First-principles data

compound; system; functional; remark; reaction energy of the ligand's uptake [eV]
CoCl2 (10-14) with one CoCl2 unit added; reaction Co* + PEt3(g) → Co(PEt3)* at the added Co atom (originally bonded to 4 Cl), lateral cell area of 1.49 nm²; r2SCAN+rVV10; not checked against measurements; -2.42
fluorine-terminated m-ZrO2(-111) with a F surface density of 18.0 nm⁻²; "reaction Zr(NH2)* + F* + NH3(g) → Zr(NH2)2* + HF(g) at a top Zr atom (originally bonded to 6 F; already out on the surface, 6.4 Å from its lattice site), reconstructed surface, 1.33 nm² cell"; r2SCAN+rVV10; "not checked against measurements; a state may be metastable; includes a rearrangement of the surface; the surface has many rebuilt forms, and lower ones may exist; the surface is metastable, as it has a lower form"; 0.95
amorphous SiO2 with 1.4 free OH per nm²; reaction Si(dmae)* + Hdmae(g) → Si(dmae)2* + H* (on O) (dmae = 2-dimethylaminoethoxide) at a top Si atom (originally bonded to 4 O), 1.45 nm² cell; RPBE//r2SCAN+rVV10; "not checked against measurements; a state may be metastable; another Si also takes a fifth neighbour, which the equation doesn't show; one patch of a glass that a learned potential made; the site is in a strained three-membered ring; the surface is metastable, as it has a lower form"; 0.63
β-ZrF4 (-111) surface; reaction Zr(NMe2)2* + F* + Ga(NMe2)3(g) → Zr(NMe2)3* + GaF(NMe2)2(g) at a top Zr atom (originally bonded to 6 F), lateral cell area of 1.80 nm²; RPBE//r2SCAN+rVV10; "not checked against measurements; a state may be metastable"; 0.59
CdF2(111); reaction Cd* + F* + H(Me2amd)(g) → Cd(Me2amd)* + HF(g) (Me2amd = N,N'-dimethylacetamidinate) at a top Cd atom (originally bonded to 7 F), 1.50 nm² cell; RPBE//r2SCAN+rVV10; "not checked against measurements; a state may be metastable"; 1.08
β-ZrF4 (-111) surface; reaction Zr(NH3)* + NH3(g) → Zr(NH3)2* at a top Zr atom (originally bonded to 6 F), lateral cell area of 1.80 nm²; r2SCAN+rVV10; "not checked against measurements; a state may be metastable"; -1.01
SnF4 (001); reaction Sn(tfac)* + F* + Htfac(g) → Sn(tfac)2* + HF(g) (tfac = trifluoroacetylacetonate) at a top Sn atom (originally bonded to 6 F), lateral cell area of 1.65 nm²; rev-vdW-DF2//r2SCAN+rVV10; not checked against measurements; -0.13
BaF2 (111); reaction Ba(OCH3)* + F* + Si(CH3)3(OCH3)(g) → Ba(OCH3)2* + SiF(CH3)3(g) at a top Ba atom (originally bonded to 7 F), lateral cell area of 1.48 nm²; HSE06-D3(BJ)//r2SCAN+rVV10; not checked against measurements; 0.30